First-principles data

Ba4SI3 [P2/c] / DFT-PBEsol / ρ 5.28 g/cm3 / energy above the lowest-energy combination of other phases 14 meV per atom / density of states at the Fermi energy 0.50 per eV per atom
orthorhombic F5RbS [Pnma, #62] / r2SCAN+rVV10, harmonic / ω_min over q-points that double the primitive cell (vdW-corrected r2SCAN, ω < 0 for imaginary modes) 21.5 cm-1 / max. phonon frequency at q = 0 (r2SCAN, without NAC) 781 cm-1 / lowest Γ-point optical phonon frequency (r2SCAN, negative if imaginary) 35 cm-1 / r2SCAN phonon frequency averaged over all modes 287 cm-1 / zero-point energy (ZPE) calculated with r2SCAN 53.4 meV per atom / upper-to-lower edge frequency ratio of the lowest phonon band gap from dispersion-corrected r2SCAN (1 if no gap) 1.56
LiInO2 [I41/amd] / DFT-r2SCAN / bulk modulus 108 GPa
orthorhombic CuGeNb [Pnma, #62] / DFT-r2SCAN / total magnetic moment per atom 0.00 Bohr magnetons per atom